DFT results

We ran DFT (LDA) on trigonal Ti2HfS4Se2 [P-3m1, trigonal] and found that its E_f is -1.4 eV atom⁻¹.

We ran r2SCAN-L on cubic SnAgY2 [Fm-3m, cubic] and found that its E_f is -0.5 eV atom⁻¹.

When CoGaSn [F-43m] is calculated with RPA@r2SCAN, the E_f is -0.1 eV atom⁻¹.

We ran DFT-HSE06 on Zr3Mn2Pd [P4/mmm] and found that its E_f is 0.1 eV atom⁻¹.

We ran DFT-HSE06 on BiCu2Sn4 [R-3m] and found that its E_f is 0.1 eV atom⁻¹.

When monoclinic BiTlAlAsTe4 [P2/m, monoclinic] is calculated with PET-OMat-S (machine-learned potential), the E_f is -0.1 eV atom⁻¹.

When Mg3CdO4 [Pmm2] is calculated with DFT-PBEsol, the E_f is -2.3 eV atom⁻¹.

When hexagonal Ba2Li2PAs [P-6m2, hexagonal] is calculated with DFT (LDA), the E_f is -1.0 eV atom⁻¹.

When Y3PdCu2 [P4/mmm] is calculated with DFT-r2SCAN, the E_f is -0.5 eV atom⁻¹.

When HfIr2 [Cmmm] is calculated with DFT-HSE06, the E_f is -1.0 eV atom⁻¹.

When Ca2NiPd [Fm-3m] is calculated with DFT-HSE06 (remark: doubtful: a missing or small moment may come from starting with too little spin, or none), the E_f is -0.3 eV atom⁻¹.

When Cd4Cu4S7Se [P3m1] is calculated with r2SCAN+D4+SOC, the E_f is -0.5 eV atom⁻¹.

When tetragonal Al3Sc5N8 [P4mm, tetragonal] is calculated with DFT-PBEsol, the E_f is -1.7 eV atom⁻¹.

When tetragonal Al5N4Sb [I-4m2, tetragonal] is calculated with DFT (LDA), the E_f is -1.2 eV atom⁻¹.

We ran DFT-HSE06 on monoclinic SnMg2Cs2Te4 [C2/m, monoclinic] and found that its E_f is -1.0 eV atom⁻¹.

When cubic CuV [Pm-3m, cubic] is calculated with DFT-r2SCAN, the E_f is 0.3 eV atom⁻¹.

When orthorhombic Pd2TiZr3 [Amm2, orthorhombic] is calculated with DFT-PBEsol, the E_f is -0.5 eV atom⁻¹.

We ran r2SCAN+SOC on tetragonal BiCaBaF [P4/nmm, tetragonal] and found that its E_f is -2.2 eV atom⁻¹.

When cubic Zr3HfC [Pm-3m, cubic] is calculated with MACE-MPA-0 (machine-learned potential), the E_f is -0.2 eV atom⁻¹.

When Ti2HgI3Br [Cm] is calculated with revTPSS (remark: doubtful: it includes the strain energy of another functional's geometry), the E_f is -0.8 eV atom⁻¹.

When cubic ZnMg3Si2 [Pn-3m, cubic] is calculated with DFT-PBEsol, the E_f is -0.1 eV atom⁻¹.

We ran DFT-PBEsol on tetragonal ZnMgTe2 [I-42d, tetragonal] and found that its E_f is -0.6 eV atom⁻¹.

When orthorhombic NbFeO4 [Cmmm, orthorhombic] is calculated with mBEEF (remark: not the ground state), the E_f is -2.3 eV atom⁻¹.

We ran rVV10 on tetragonal CoNiS2 [P-4m2, tetragonal] (remark: not the ground state) and found that its E_f is -0.4 eV atom⁻¹.